* CaY2Ir2 (space group P4/mbm): r2SCAN Y 4d electron count per atom (filled states) 2.1, E_F-referenced center of mass of the occupied Y 4d partial DOS -2.40 eV, Ir 5d electron count per atom (filled states) 8.3, E_F-referenced center of mass of the occupied Ir 5d partial DOS -2.17 eV
* AmP2S7Tl2 (space group C2/m, No. 12): r2SCAN+rVV10 mean atoms-in-molecules (AIM) charge on Tl 0.70 e, mean atoms-in-molecules (AIM) charge on Am 1.81 e, mean atoms-in-molecules (AIM) charge on P 1.54 e, mean atoms-in-molecules (AIM) charge on S -0.90 e
* Sb4Te7Y (space group P-3m1, No. 164): r2SCAN+rVV10 Bader volume averaged over Y sites 16.8 Å3, Bader volume averaged over Sb sites 27.0 Å3, Bader volume averaged over Te sites 38.5 Å3
* FeGe3Zr (space group Pbcm, No. 57): r2SCAN largest local spin moment inside an integration sphere 2.41 μB, E(best non-AM order) − E(best AM order) -129 meV per magnetic atom
* C28H22Cl2N4O8Re2 (space group P-1, No. 2): r2SCAN+rVV10 conduction-band effective mass 28° off the bc-plane normal 26 m_e
* AlFeNa2O12Si4 (space group C2, No. 5): r2SCAN+U Neel temperature 7.6 K, T_MF 14 K, Θ_CW -14 K, total magnon bandwidth W_mag 1.5 meV, spin-wave velocity v_sw (maximum) 1.1 km/s, slowest magnon speed 0.12 km/s
* Ca3In8Mg3 (space group Immm, No. 71): r2SCAN Fermi-level DOS projected onto Ca 3d orbitals (per eV per Ca atom) 0.31, Fermi-level DOS projected onto In 5s orbitals (per eV per In atom) 0.065, Fermi-level DOS projected onto In 5p orbitals (per eV per In atom) 0.29
* Nd2Pt2O7 (space group Fd-3m): r2SCAN G 88.9 GPa, E 233 GPa, Poisson's ratio 0.31, mass density 9.26 g cm⁻³, bulk modulus (K) 202 GPa, universal anisotropy index A^U 0.13